DFT results

- tetradymite-type Bi2Te2Se (R-3m): the single-layer tool (HSE06, on r2SCAN+rVV10's structure) band gap of a free layer in HSE06 1.35 eV